At the DD-r2SCANH level, rhombohedral RbInC₂O₆ (R3̄) shows a calculated smallest direct gap of 8.524 eV.